With hybrid DFT (HSE06), we obtain for a vanadium-on-Si substitution next to a Si vacancy in 4H-silicon carbide [P6$_{3}$mc] (energetically preferred configuration in each charge state) (remark: the spin is unsure; not checked against measurements) a change in formation energy at a hydrostatic volume change of -1.5% (charge -1, Fermi level at the valence band top) of 90 meV, a change in formation energy at a hydrostatic volume change of +1.5% (charge -1, Fermi level at the valence band top) of -102 meV, a change in formation energy at -2% biaxial strain in the (001) plane (charge -1, Fermi level at the valence band top) of 53 meV, a change in formation energy at +2% biaxial strain in the (001) plane (charge -1, Fermi level at the valence band top) of -416 meV, a change in formation energy at -1% strain under uniaxial stress along [100] in the most favourable orientation (charge -1, Fermi level at the valence band top) of -48 meV and a change in formation energy at +1% strain under uniaxial stress along [100] in the most favourable orientation (charge -1, Fermi level at the valence band top) of -124 meV.
Calculations on a Ga-on-Mg substitution next to a Sc-on-Mg substitution in magnesium oxide (energetically preferred configuration in each charge state) with hybrid DFT (HSE06) (remark: the pair may not be bound; not checked against measurements) yield a change in formation energy at a hydrostatic volume change of -1.5% (charge +2, Fermi level at the valence band top) of 87 meV, a change in formation energy at a hydrostatic volume change of +1.5% (charge +2, Fermi level at the valence band top) of -81 meV, a change in formation energy at -2% biaxial strain in the (001) plane in the most favourable orientation (charge +2, Fermi level at the valence band top) of 263 meV, a change in formation energy at +2% biaxial strain in the (001) plane in the most favourable orientation (charge +2, Fermi level at the valence band top) of -99 meV, a change in formation energy at -1% strain under uniaxial stress along [110] in the most favourable orientation (charge +2, Fermi level at the valence band top) of 102 meV and a change in formation energy at +1% strain under uniaxial stress along [110] in the most favourable orientation (charge +2, Fermi level at the valence band top) of 51 meV.
With hybrid DFT (HSE06), we obtain for N on O's site next to Zn on Sn's site in rutile SnO2 [P42/mnm] (in its lowest form at each charge) (remark: not checked against measurements) a change in formation energy at a hydrostatic volume change of -1.5% (charge +3, Fermi level at the valence band top) of 157 meV, a change in formation energy at a hydrostatic volume change of +1.5% (charge +3, Fermi level at the valence band top) of -179 meV, a change in formation energy at -2% biaxial strain in the (001) plane (charge +3, Fermi level at the valence band top) of 216 meV, a change in formation energy at +2% biaxial strain in the (001) plane (charge +3, Fermi level at the valence band top) of -389 meV, a change in formation energy at -1% strain under uniaxial stress along [100] in the most favourable orientation (charge +3, Fermi level at the valence band top) of 2 meV and a change in formation energy at +1% strain under uniaxial stress along [100] in the most favourable orientation (charge +3, Fermi level at the valence band top) of -59 meV.
Calculations on a Mg-on-Ga substitution next to a P vacancy in gallium phosphide (energetically preferred configuration in each charge state) with hybrid DFT (HSE06) (remark: not checked against measurements) yield a change in formation energy at a hydrostatic volume change of -1.5% (charge -2, Fermi level at the valence band top) of -130 meV, a change in formation energy at a hydrostatic volume change of +1.5% (charge -2, Fermi level at the valence band top) of 108 meV, a change in formation energy at -2% biaxial strain in the (001) plane in the most favourable orientation (charge -2, Fermi level at the valence band top) of -709 meV, a change in formation energy at +2% biaxial strain in the (001) plane in the most favourable orientation (charge -2, Fermi level at the valence band top) of -277 meV, a change in formation energy at -1% strain under uniaxial stress along [110] in the most favourable orientation (charge -2, Fermi level at the valence band top) of -273 meV and a change in formation energy at +1% strain under uniaxial stress along [110] in the most favourable orientation (charge -2, Fermi level at the valence band top) of -100 meV.
With hybrid DFT (HSE06), we obtain for a Ca-on-Hf substitution next to a N-on-O substitution in m-hafnia (energetically preferred configuration in each charge state) (remark: the supercell may bias an open shell's anisotropy; not checked against measurements) a change in formation energy at a hydrostatic volume change of -1.5% (charge +2, Fermi level at the valence band top) of 190 meV, a change in formation energy at a hydrostatic volume change of +1.5% (charge +2, Fermi level at the valence band top) of -208 meV, a change in formation energy at -2% biaxial strain in the (001) plane (charge +2, Fermi level at the valence band top) of 303 meV, a change in formation energy at +2% biaxial strain in the (001) plane (charge +2, Fermi level at the valence band top) of -468 meV, a change in formation energy at -1% strain under uniaxial stress along [100] (charge +2, Fermi level at the valence band top) of 41 meV and a change in formation energy at +1% strain under uniaxial stress along [100] (charge +2, Fermi level at the valence band top) of -48 meV.
With hybrid DFT (HSE06), we obtain for N at a substitutional site next to Te at a substitutional site in silicon (energetically preferred configuration in each charge state) a change in formation energy at a hydrostatic volume change of -1.5% (charge +1, Fermi level at the valence band top) of -92 meV, a change in formation energy at a hydrostatic volume change of +1.5% (charge +1, Fermi level at the valence band top) of 86 meV, a change in formation energy at -2% biaxial strain in the (001) plane in the most favourable orientation (charge +1, Fermi level at the valence band top) of -89 meV, a change in formation energy at +2% biaxial strain in the (001) plane in the most favourable orientation (charge +1, Fermi level at the valence band top) of 287 meV, a change in formation energy at -1% strain under uniaxial stress along [110] in the most favourable orientation (charge +1, Fermi level at the valence band top) of -42 meV and a change in formation energy at +1% strain under uniaxial stress along [110] in the most favourable orientation (charge +1, Fermi level at the valence band top) of -9 meV.
Calculations on Al on Zn's site next to Na on Zn's site in wurtzite ZnO [P63mc] (in its lowest form at each charge) with hybrid DFT (HSE06) (remark: not checked against measurements) yield a change in formation energy at a hydrostatic volume change of -1.5% (charge 0) of 14 meV, a change in formation energy at a hydrostatic volume change of +1.5% (charge 0) of -18 meV, a change in formation energy at -2% biaxial strain in the (001) plane (charge 0) of 54 meV, a change in formation energy at +2% biaxial strain in the (001) plane (charge 0) of -75 meV, a change in formation energy at -1% strain under uniaxial stress along [100] in the most favourable orientation (charge 0) of 2 meV and a change in formation energy at +1% strain under uniaxial stress along [100] in the most favourable orientation (charge 0) of -20 meV.
Calculations on a Mg-on-Sc substitution next to a N-on-O substitution in cubic scandia (energetically preferred configuration in each charge state) with hybrid DFT (HSE06) (remark: the supercell may bias an open shell's anisotropy; not checked against measurements) yield a change in formation energy at a hydrostatic volume change of -1.5% (charge +1, Fermi level at the valence band top) of 23 meV, a change in formation energy at a hydrostatic volume change of +1.5% (charge +1, Fermi level at the valence band top) of -30 meV, a change in formation energy at +2% biaxial strain in the (001) plane in the most favourable orientation (charge +1, Fermi level at the valence band top) of -64 meV, a change in formation energy at -1% strain under uniaxial stress along [110] in the most favourable orientation (charge +1, Fermi level at the valence band top) of -66 meV and a change in formation energy at +1% strain under uniaxial stress along [110] in the most favourable orientation (charge +1, Fermi level at the valence band top) of -23 meV.
Calculations on a Si-on-Al substitution next to a Zn-on-Al substitution in aluminum nitride (energetically preferred configuration in each charge state) with hybrid DFT (HSE06) (remark: not checked against measurements) yield a change in formation energy at a hydrostatic volume change of -1.5% (charge +1, Fermi level at the valence band top) of 10 meV, a change in formation energy at a hydrostatic volume change of +1.5% (charge +1, Fermi level at the valence band top) of -12 meV, a change in formation energy at -2% biaxial strain in the (001) plane (charge +1, Fermi level at the valence band top) of -61 meV, a change in formation energy at +2% biaxial strain in the (001) plane (charge +1, Fermi level at the valence band top) of 76 meV, a change in formation energy at -1% strain under uniaxial stress along [100] in the most favourable orientation (charge +1, Fermi level at the valence band top) of -20 meV and a change in formation energy at +1% strain under uniaxial stress along [100] in the most favourable orientation (charge +1, Fermi level at the valence band top) of 9 meV.
Calculations on a Te-on-As substitution next to an As vacancy in aluminum arsenide (energetically preferred configuration in each charge state) with hybrid DFT (HSE06) (remark: not checked against measurements) yield a change in formation energy at a hydrostatic volume change of -1.5% (charge 0) of -103 meV, a change in formation energy at a hydrostatic volume change of +1.5% (charge 0) of 86 meV, a change in formation energy at -2% biaxial strain in the (001) plane in the most favourable orientation (charge 0) of -523 meV, a change in formation energy at +2% biaxial strain in the (001) plane in the most favourable orientation (charge 0) of -49 meV, a change in formation energy at -1% strain under uniaxial stress along [110] in the most favourable orientation (charge 0) of -133 meV and a change in formation energy at +1% strain under uniaxial stress along [110] in the most favourable orientation (charge 0) of -29 meV.
With hybrid DFT (HSE06), we obtain for a Hf-on-Al substitution next to an O vacancy in sapphire (aluminum oxide) (energetically preferred configuration in each charge state) (remark: the supercell may bias an open shell's anisotropy; not checked against measurements) a change in formation energy at a hydrostatic volume change of -1.5% (charge 0) of 184 meV, a change in formation energy at a hydrostatic volume change of +1.5% (charge 0) of -185 meV, a change in formation energy at -2% biaxial strain in the (001) plane (charge 0) of 378 meV, a change in formation energy at +2% biaxial strain in the (001) plane (charge 0) of -425 meV, a change in formation energy at -1% strain under uniaxial stress along [100] in the most favourable orientation (charge 0) of 33 meV and a change in formation energy at +1% strain under uniaxial stress along [100] in the most favourable orientation (charge 0) of -95 meV.
With hybrid DFT (HSE06), we obtain for a Zn vacancy in zinc telluride (energetically preferred configuration in each charge state) (remark: the spin is unsure; not checked against measurements) a change in formation energy at a hydrostatic volume change of -1.5% (charge 0) of -3 meV, a change in formation energy at a hydrostatic volume change of +1.5% (charge 0) of -12 meV, a change in formation energy at -2% biaxial strain in the (001) plane in the most favourable orientation (charge 0) of -151 meV, a change in formation energy at +2% biaxial strain in the (001) plane in the most favourable orientation (charge 0) of -92 meV, a change in formation energy at -1% strain under uniaxial stress along [110] in the most favourable orientation (charge 0) of -60 meV and a change in formation energy at +1% strain under uniaxial stress along [110] in the most favourable orientation (charge 0) of -20 meV.
With hybrid DFT (HSE06), we obtain for a N-on-O substitution next to a Na interstitial in alpha-quartz silica [P3$_{2}$21] (energetically preferred configuration in each charge state) (remark: not checked against measurements) a change in formation energy at a hydrostatic volume change of -1.5% (charge 0) of 70 meV, a change in formation energy at a hydrostatic volume change of +1.5% (charge 0) of -65 meV, a change in formation energy at -2% biaxial strain in the (001) plane (charge 0) of 234 meV, a change in formation energy at +2% biaxial strain in the (001) plane (charge 0) of -204 meV, a change in formation energy at -1% strain under uniaxial stress along [100] in the most favourable orientation (charge 0) of 16 meV and a change in formation energy at +1% strain under uniaxial stress along [100] in the most favourable orientation (charge 0) of -80 meV.
Calculations on a Hf-on-Ga substitution next to a Zn-on-Ga substitution in β-gallium(III) oxide [C2/m] (energetically preferred configuration in each charge state) with hybrid DFT (HSE06) (remark: not checked against measurements) yield a change in formation energy at a hydrostatic volume change of -1.5% (charge 0) of 200 meV, a change in formation energy at a hydrostatic volume change of +1.5% (charge 0) of -197 meV, a change in formation energy at -2% biaxial strain in the (001) plane (charge 0) of 349 meV, a change in formation energy at +2% biaxial strain in the (001) plane (charge 0) of -366 meV, a change in formation energy at -1% strain under uniaxial stress along [100] (charge 0) of 42 meV and a change in formation energy at +1% strain under uniaxial stress along [100] (charge 0) of -41 meV.